First-principles data

Q: What does r2SCAN meta-GGA give for As incorporated on the S sublattice in Cu₃SbS₄ [P4̄3m] (6.25% As substitution)?
A: The average DOS within approximately ±0.4 eV of the Fermi level is 0.359 states/eV per atom.